Computed values

Compound & Space group & Case & Functional & Result \\
\hline
Cr4ZnSiC2 & P-6m2 & +1.6% biaxial strain in the (0001) plane & PBEsol & lattice strain perpendicular to the (0001) planes -1.283 % \\
ordered In$_{0.5}$Ga$_{0.5}$P$_{0.5}$As$_{0.5}$ & Pmn2$_{1}$ & under biaxial strain of +2% in the (001) plane & PBE & a 4.222 angstrom; cell parameter along the b axis 8.434 angstrom; c-axis length 5.736 angstrom; density 4.722 g/cm3; average distance from each atom to its closest neighbor 2.473 angstrom; shortest As–neighbor distance in the first coordination shell 2.510 angstrom \\
Se$_{2}$V & - & 2D sheet & r²SCAN+rVV10 & net spin moment 0.30 μB/atom \\
Al$_{2}$GaN$_{3}$ & Cm & - & PBEsol & density 4.261 g/cm3; average distance from each atom to its closest neighbor 1.899 angstrom; a 11.48 angstrom; cell parameter along the b axis 3.136 angstrom; c-axis length 7.419 angstrom; β angle of the conventional unit cell 104.8 deg \\